Computed values

When MgBi3 (space group #44) is calculated with r²SCAN+rVV10, the N_6s(EF) of Bi in states/(eV·Bi atom) is 0.027 and the N_6p(EF) of Bi in states/(eV·Bi atom) is 0.75.

When PdAu7 (space group Fm-3m) is calculated with r2SCAN, the N_4d(EF) of Pd in states/(eV·Pd atom) is 0.22 and the N_5d(EF) of Au in states/(eV·Au atom) is 0.098.

We ran r2SCAN on MnNiP2 (space group Pmn21) and found that its N_3d(EF) of Mn in states/(eV·Mn atom) is 0.76, its N_3d(EF) of Ni in states/(eV·Ni atom) is 0.47 and its N_3p(EF) of P in states/(eV·P atom) is 0.24.

We ran r2SCAN on Ba2In3Al4Sn (space group #115) and found that its N_5d(EF) of Ba in states/(eV·Ba atom) is 0.19, its N_5s(EF) of In in states/(eV·In atom) is 0.033, its N_5p(EF) of In in states/(eV·In atom) is 0.18, its N_3p(EF) of Al in states/(eV·Al atom) is 0.17, its N_5s(EF) of Sn in states/(eV·Sn atom) is 0.079 and its N_5p(EF) of Sn in states/(eV·Sn atom) is 0.20.